orthorhombic NiRh₂Ir₂ (No. 71)
functional: r2SCAN
average on-site plus induced spin moment μs per Ni: 0.42 μB

Ta5Mn4Ni (P4/mmm)
functional: r2SCAN
first-neighbor distance r(Ta–Mn): 2.62 angstrom
first-neighbor distance r(Ta–Ni): 2.65 angstrom

tetragonal HfZr₉Sn₂ (No. 123)
functional: r2SCAN
remark: metallic, and in good metals electrons carry most of the heat
B/G: 2.39
compressional wave velocity: 4.55 km s⁻¹
transverse elastic wave velocity vt: 2.36 km s⁻¹
average acoustic velocity: 2.64 km s⁻¹
Debye temperature: 278 K
minimum lattice thermal conductivity: 0.64 W/(m·K)

tetragonal CoRh₄Al₅ (No. 123)
functional: r2SCAN
first-neighbor distance r(Co–Al): 2.49 angstrom
first-neighbor distance r(Rh–Al): 2.56 angstrom

monoclinic YAg₃Al (No. 11)
functional: r2SCAN
reflectivity (450 nm): 52 %
reflectivity (550 nm): 61 %
reflectivity (633 nm): 67 %
reflectivity (650 nm): 68 %

monoclinic SmEr₃S₆ (No. 11)
functional: r2SCAN
average net Bader charge per Sm atom: 1.97 e
average net Bader charge per Er atom: 1.98 e
average net Bader charge per S atom: -1.32 e

monoclinic Co₃(BO₃)(PO₄) (No. 8)
functional: HSE06
calculated electronic band gap: 4.58 eV

monoclinic Ac₂MgHfO₆ (No. 14)
functional: r2SCAN
first-neighbor distance r(Hf–O): 2.08 angstrom
first-neighbor distance r(Mg–O): 2.10 angstrom
first-neighbor distance r(Ac–O): 2.51 angstrom

orthorhombic Ag₅PSe₄Br₂ (No. 38)
functional: r²SCAN+rVV10
enthalpy of formation: -0.25 eV atom⁻¹

RbKNa2Li12Si4O16 (I4/m)
functional: r²SCAN shifted to the HSE06 gap
photon energy hν at the 1 per micron onset of direct absorption: 7.35 eV
calculated energy difference ΔE (absorption onset minus band gap): 0.67 eV
photon energy hν at the 10 per micron onset of direct absorption: 7.88 eV
direct absorption coefficient at 589 nm: 0.00 per μm
ideal solar cell efficiency η (thickness L = 0.5 μm, direct absorption): 0.0 %

Ba2Nb3WO12 (R-3m)
functional: r²SCAN+U
net magnetization: 0.00 μB per atom

trigonal TiMoAs₂ (No. 164)
functional: r2SCAN
N(EF): 0.46 per eV per atom

trigonal LiZnAcF₆ (No. 149)
functional: r2SCAN
enthalpy of formation: -3.53 eV atom⁻¹

HgIn3F3 (P21/m)
functional: r²SCAN+rVV10
occupation n_5d per Hg atom: 9.9
centroid of the occupied Hg 5d PDOS (EF = 0): -7.65 eV
occupation n_5s per In atom: 1.4
centroid of the occupied In 5s PDOS (EF = 0): -4.33 eV
occupation n_5p per In atom: 1.1
centroid of the occupied In 5p PDOS (EF = 0): -4.60 eV

Pt8SiB2 (C2/m)
functional: r2SCAN
N(EF) with SOC: 0.35 per eV per atom
E_coh (SOC): 5.57 eV atom⁻¹

cubic Lu₃Ni₅O₁₂ (No. 230)
functional: HSE06
size of the largest magnetic moment inside any nickel atomic sphere: 1.96 μB
size of the largest magnetic moment inside any oxygen atomic sphere: 0.18 μB

Cs2LiInBi2 (Ibam)
functional: r²SCAN+rVV10
magnitude of the Li quadrupole coupling constant: 0.055 MHz
frequency of the uppermost Li NQR line: 0.032 MHz
electric field gradient Vzz at In: 2.85 ×10²¹ V/m²
η of the EFG at In: 0.13
magnitude of the In quadrupole coupling constant: 53.2 MHz
frequency of the uppermost In NQR line: 8.86 MHz

YZr2Ti2 (P4/mbm)
functional: r2SCAN
electric field gradient Vzz at Y: 7.67 ×10²¹ V/m²
η of the EFG at Y: 0.00
electric field gradient Vzz at Zr: -5.97 ×10²¹ V/m²
η of the EFG at Zr: 0.01
magnitude of the Zr quadrupole coupling constant: 25.4 MHz
frequency of the uppermost Zr NQR line: 7.63 MHz

Cs3RbMg2Br8 (P-3m1)
functional: r²SCAN+rVV10
distance to the convex hull: 80 meV per atom
cohesive energy Ec: 3.19 eV atom⁻¹
ρ: 3.46 g/cm³

orthorhombic Ta₃WSe₂S₆ (No. 44)
functional: HSE06
calculated electronic band gap: 0.00 eV

tetragonal La₂ScPt₇P₃ (No. 119)
functional: r2SCAN
cell volume per atom: 17.9 Å³/atom

triclinic C₁₂H₁₀O₄S₂ (No. 2)
functional: r²SCAN+rVV10
first-neighbor distance r(C–H): 1.08 angstrom
first-neighbor distance r(C–O): 1.22 angstrom
minimum C–C interatomic distance: 1.38 angstrom
first-neighbor distance r(C–S): 1.72 angstrom

monoclinic Rb₂N₂Te (No. 15)
functional: r²SCAN+rVV10 shifted to the HSE06 gap
zero-frequency electronic refractive index: 2.01
ε∞: 4.04
real part of the complex refractive index at 589 nm: 2.26
long-wavelength birefringence: 0.021
double refraction for 589 nm light: 0.013
photon energy hν at the 1 per micron onset of direct absorption: 2.76 eV

tetragonal Ti₅CrRh₄ (No. 123)
functional: r2SCAN
cell volume per atom: 14.6 Å³/atom